Crystal & Symmetry & System & Functional & Remark & Result \\
\hline
Br3 Ir1 Te6 & No. 167 & +0.75% uniaxial strain parallel to [0001] & HSE06@PBE & - & calculated E$_{g}$ 1.52 eV \\
tantalum aluminum germanide TaAlGe & No. 107 & - & HSE06 & - & elastic constant C$_{44}$ 137.3 GPa \\
RuCo3GeSi3 & R3 & -1% biaxial strain in the (0001) plane & AM05 & - & density of electronic states g(E) within roughly 0.2 eV on either side of the Fermi level 0.771 states/eV per atom \\
Ruddlesden–Popper Sr$_{4}$Cr$_{3}$O$_{10}$ & - & -0.8% (001) biaxial strain & r²SCAN & not the ground state & perpendicular strain ε$_{⊥}$ along the (001) normal 0.333 % \\
NaSrPbNbO6 & F-43m & - & rev-vdW-DF2 & - & electron effective mass m* 0.30 m_0 \\
V-Fe compound V$_{2}$Fe & No. 139 & - & rMS-RPBEl & doubtful & density of electronic states g(E) within roughly 0.2 eV on either side of the Fermi level 0.728 states/eV per atom; Fermi velocity averaged over the Fermi surface 3.669 10⁵ m/s; electron spin polarization in an energy window around E$_{F}$ 15.97 %; maximum local spin moment 1.377 μ_B \\
Hf-Rh-Ni-Al compound Hf$_{3}$RhNi$_{2}$Al$_{3}$ & No. 189 & - & r²SCAN & - & formation enthalpy -0.73 eV atom⁻¹ \\
C$_{4}$H$_{4}$As$_{8}$ & No. 14 & at 4 gigapascals & PET-OMAD-S+D3(BJ) (machine-learned potential) & - & atomic volume 14.2 Å^3/atom \\
V-Co-Cu compound V$_{2}$Co$_{3}$Cu & No. 38 & - & SOGGA11 & - & atomic volume 12.4 Å^3/atom \\
Heusler MnPd$_{2}$In & - & +3% biaxial strain parallel to (001), zero out-of-plane strain & SevenNet-l3i5 (machine-learned potential) & - & strain energy per atom 20.57 meV atom⁻¹; mean in-plane stress σ$_{∥}$ (positive = tensile) 6.190 GPa \\
Al4 C1 Cl6 O1 & No. 160 & at 1 gigapascals & GW (G0W0 from HSE06) & - & calculated smallest direct gap 4.652 eV \\
Pt4Ag2InGa & P4/mmm & - & MS-B86bl & - & density of electronic states g(E) within roughly 0.4 eV on either side of the Fermi level 0.284 states/eV per atom \\
Ru-Pd compound Ru$_{4}$Pd$_{5}$ & No. 139 & - & SevenNet-l3i5 (machine-learned potential) & - & atomic volume 14.8 Å^3/atom \\
Cu7PtAu & Imm2 & - & r²SCAN & - & density of electronic states g(E) within roughly 0.2 eV on either side of the Fermi level 0.299 states/eV per atom \\
SrPb4Se4S & Immm & -2% biaxial strain in the (100) plane & r²SCAN & - & electron effective mass m* 0.27 m_0 \\
tantalum cobalt nickel silicide Ta$_{2}$CoNiSi$_{2}$ & No. 166 & - & HSE06 & - & calculated E$_{g}$ 0.00 eV \\